## amorphous SiO2 film surface with an areal OH density of 4.1/nm², reaction O-H* + Hf(MeCp)2Me(OMe) → O-Hf(MeCp)2Me* + MeOH (Hf(MeCp)2Me(OMe) = methoxo(methyl)bis(methylcyclopentadienyl)hafnium) at a full inhibitor layer of (dimethylamino)trimethylsilane (bound by SiMe3(NMe2) + H* → SiC3H9* + C2H7N; 2.8 per nm²), less one molecule per cell,, surface cell area 1.45 nm², p = 10 Pa
transition-state theory on HSE06-D3(BJ)//r2SCAN+rVV10 results
remark: not checked against measurements; an unconfirmed saddle; one patch of a glass that a learned potential made; the separated products may be too high; the slab has a lower form; with estimated vibrations
log10 of the net rate per site in s⁻¹, ignoring competing reactions (150 °C): -2.2
log10 of the net rate per site in s⁻¹, ignoring competing reactions (250 °C): -2.3
log10 of the net rate per site in s⁻¹, ignoring competing reactions (350 °C): -2.5

## β-Si3N4(0001) slab carrying 6.0 OH and 6.0 NH surface groups per nm², reaction O-H* + MoCl5 → O-MoCl4* + HCl at a full inhibitor layer of (dimethylamino)trimethylsilane (bound by SiMe3(NMe2) + H* → SiC3H9* + C2H7N; 2.0 per nm²), surface cell area 1.50 nm², p = 10 Pa
transition-state theory on rev-vdW-DF2//r2SCAN+rVV10 results
remark: not checked against measurements; from a constrained structure, not a true saddle; the slab has a lower form; with estimated vibrations
log10 of the net rate per site in s⁻¹, ignoring competing reactions (250 °C): -16.3
log10 of the net rate per site in s⁻¹, ignoring competing reactions (400 °C): -12.9
log10 of the net rate per site in s⁻¹, ignoring competing reactions (550 °C): -10.6

## Ru(0001) (clean surface), reaction Ru(EtCp)2 → C14H17Ru* + H* (by C-H scission; Ru(EtCp)2 = bis(ethylcyclopentadienyl)ruthenium) at a full inhibitor layer of aniline (bound by aniline → C6H6N* + ½ H2; 1.9 per nm²), surface cell area 1.57 nm², p = 10 Pa
transition-state theory on rev-vdW-DF2//r2SCAN+rVV10 results
remark: not checked against measurements; assumes that the H is carried off; with estimated vibrations
log10 of the net rate per site in s⁻¹, ignoring competing reactions (150 °C): 4.2
log10 of the net rate per site in s⁻¹, ignoring competing reactions (250 °C): 4.1
log10 of the net rate per site in s⁻¹, ignoring competing reactions (350 °C): 3.9